Simulation summary

rev-vdW-DF2 predicts that atomic O on the stepped Ir(211) surface (9.6 O/nm² adlayer (7 per cell), weakest-bound atom in its most stable position, in the presence of the other adatoms) has a largest displacement of a host atom (in the cell, from all its O atoms together) of 0.21 Å and a strain energy of the host lattice (in the cell, from all its O atoms together) of 0.88 eV.
rev-vdW-DF2 gives interstitial O in the Pd(100) subsurface (1.6 × 10¹⁴ O atoms/cm², most stable position down to a depth of 2.15 Å) a largest displacement of a host atom of 0.54 Å and a strain energy of the host lattice of 1.02 eV.
rev-vdW-DF2 predicts that N in a subsurface interstitial site of stepped Mo(321) (energetically most favourable site 2.15–4.3 Å into the slab, at 1.8 N atoms per square nanometre) has a largest displacement of a host atom of 0.51 Å and a strain energy of the host lattice of 1.54 eV.
rev-vdW-DF2 gives atomic F on the Al-terminated θ-CuAl2(001) surface (9.6 F/nm² adlayer (7 per cell), weakest-bound atom in its most stable position, in the presence of the other adatoms) (remark: the layer reconstructs the surface, and other reconstructions may be lower) a largest displacement of a host atom (in the cell, from all its F atoms together) of 2.48 Å and a strain energy of the host lattice (in the cell, from all its F atoms together) of 2.99 eV.
rev-vdW-DF2 predicts that subsurface interstitial O under the Ni-terminated δ-Ni2Si(100) surface (axes b < a < c, the most weakly bound atom of an adsorbed layer of 5.7 O atoms/nm² (3 per cell), with the others left on the surface, most stable site up to 2.15 Å deep) has a largest displacement of a host atom (in the cell, from all its O atoms together) of 0.98 Å and a strain energy of the host lattice (in the cell, from all its O atoms together) of 2.63 eV.
rev-vdW-DF2 gives the transition state for diffusion of B into the ferromagnetic Co(0001) surface (B areal density 2.1 × 10¹⁴ cm⁻², lowest-energy subsurface site no deeper than 2.15 Å ↔ lowest-energy site at 2.15–4.3 Å depth) a largest displacement of a host atom of 0.34 Å and a strain energy of the host lattice of 1.86 eV.
rev-vdW-DF2 predicts that subsurface interstitial O under the Cu(111) surface (2.0 O atoms/nm², most stable site up to 2.15 Å deep) has a largest displacement of a host atom of 0.28 Å and a strain energy of the host lattice of 0.86 eV.
rev-vdW-DF2 predicts that the transition state for diffusion of O into the Si-terminated MnP-type RhSi(011) surface (axes b < a < c, 1.3 O atoms/nm², between its most stable site up to 2.15 Å deep and that 2.15 to 4.3 Å deep) has a largest displacement of a host atom of 0.64 Å and a strain energy of the host lattice of 1.19 eV.
rev-vdW-DF2 gives atomic oxygen incorporated interstitially just below the Si-terminated (110) facet of Mo$_{3}$Si (energetically most favourable site 2.15–4.3 Å into the slab, at 1.5 O atoms per square nanometre) a largest displacement of a host atom of 0.43 Å and a strain energy of the host lattice of 1.37 eV.
rev-vdW-DF2 gives atomic N on the Al-terminated RuAl(100) surface (the most weakly bound atom of an adsorbed layer of 5.6 N atoms/nm² (4 per cell), with the others left on the surface, most stable site) a largest displacement of a host atom (in the cell, from all its N atoms together) of 0.42 Å and a strain energy of the host lattice (in the cell, from all its N atoms together) of 2.67 eV.
rev-vdW-DF2 predicts that subsurface interstitial O under the ferromagnetic Ni(111) surface (2.1 O atoms/nm², most stable site 2.15 to 4.3 Å deep) has a largest displacement of a host atom of 0.22 Å and a strain energy of the host lattice of 0.83 eV.
rev-vdW-DF2 gives atomic N on the Si-terminated tetragonal WSi2(112) surface (1.2 N/nm², most stable site) a largest displacement of a host atom of 0.23 Å and a strain energy of the host lattice of 0.29 eV.
rev-vdW-DF2 gives P absorbed interstitially just beneath the NiSi(111) surface with Ni/Si termination (axes b < a < c, 1.3 P atoms/nm², most stable site up to 2.15 Å deep) (remark: metastable, as a structure with a displaced host atom lies over 1 eV lower) a largest displacement of a host atom of 1.03 Å and a strain energy of the host lattice of 2.58 eV.
rev-vdW-DF2 gives atomic oxygen incorporated interstitially just below the Al-terminated (110) facet of Al$_{3}$Ti (5.7 O/nm² adlayer (4 per cell), weakest-bound atom placed in its most stable position 2.15 to 4.3 Å beneath the surface, all others adsorbed) a largest displacement of a host atom (in the cell, from all its O atoms together) of 0.46 Å and a strain energy of the host lattice (in the cell, from all its O atoms together) of 1.25 eV.
rev-vdW-DF2 gives the transition state of fluorine in-diffusion at the (111) surface of aluminum (F areal density 2.0 × 10¹⁴ cm⁻², lowest-energy subsurface site no deeper than 2.15 Å ↔ lowest-energy site at 2.15–4.3 Å depth) a largest displacement of a host atom of 0.48 Å and a strain energy of the host lattice of 1.01 eV.
rev-vdW-DF2 gives Cl absorbed interstitially just beneath the Al$_{3}$Sc(111) surface with Al/Sc termination (energetically most favourable site 2.15–4.3 Å into the slab, at 1.1 Cl atoms per square nanometre) (remark: a host atom moved far off its site) a largest displacement of a host atom of 1.26 Å and a strain energy of the host lattice of 2.79 eV.
rev-vdW-DF2 gives the transition state of nitrogen in-diffusion at the (0001) surface of ruthenium (N overlayer of areal density 10.5 nm⁻² (6 atoms per cell), most weakly held atom between its optimal sites on the surface and no more than 2.15 Å beneath it, remainder left adsorbed) a largest displacement of a host atom (in the cell, from all its N atoms together) of 1.24 Å and a strain energy of the host lattice (in the cell, from all its N atoms together) of 3.54 eV.
rev-vdW-DF2 predicts that the transition state of oxygen in-diffusion at the silicon-terminated NiSi$_{2}$(111) surface (O areal density 2.0 × 10¹⁴ cm⁻², lowest-energy subsurface site no deeper than 2.58 Å ↔ lowest-energy site at 2.58–5.16 Å depth) has a largest displacement of a host atom of 0.58 Å and a strain energy of the host lattice of 1.44 eV.
rev-vdW-DF2 predicts that the transition state of silicon in-diffusion at the (110) surface of tantalum (1.6 Si atoms/nm², between its most stable site on the surface and that 2.15 to 4.3 Å deep) (remark: the saddle leads to a state with a displaced host atom) has a largest displacement of a host atom of 0.69 Å and a strain energy of the host lattice of 3.64 eV.
rev-vdW-DF2 gives subsurface interstitial S under the Si-terminated C54-TiSi2(111) surface (axes a < b < c, 1.5 S atoms/nm², most stable site up to 2.15 Å deep) (remark: the clean surface is partly reconstructed; a host atom moved far off its site; metastable, as a structure with a displaced host atom lies lower) a largest displacement of a host atom of 1.32 Å and a strain energy of the host lattice of 2.92 eV.
rev-vdW-DF2 predicts that the transition state of carbon in-diffusion at the (110) surface of rhodium (C areal density 1.6 × 10¹⁴ cm⁻², lowest-energy subsurface site no deeper than 2.15 Å ↔ lowest-energy site at 2.15–4.3 Å depth) has a largest displacement of a host atom of 0.54 Å and a strain energy of the host lattice of 1.45 eV.
rev-vdW-DF2 predicts that the transition state for diffusion of H into the Al-terminated Al3Ta(110) surface (the most weakly bound atom of an adsorbed layer of 10.0 H atoms/nm² (7 per cell), with the others left on the surface, between its most stable site up to 2.15 Å deep and that 2.15 to 5 Å deep) has a largest displacement of a host atom (in the cell, from all its H atoms together) of 0.41 Å and a strain energy of the host lattice (in the cell, from all its H atoms together) of 0.97 eV.
rev-vdW-DF2 gives the transition state of hydrogen in-diffusion at the scandium-terminated ScSi(010) surface (axes c < a < b, 1.7 H atoms/nm², between its most stable site on the surface and that up to 2.15 Å deep) a largest displacement of a host atom of 0.22 Å and a strain energy of the host lattice of 0.19 eV.
rev-vdW-DF2 predicts that subsurface interstitial N under the Si-terminated hexagonal MoSi2(10-11) surface (1.4 N atoms/nm², most stable site 2.15 to 4.3 Å deep) has a largest displacement of a host atom of 0.65 Å and a strain energy of the host lattice of 1.63 eV.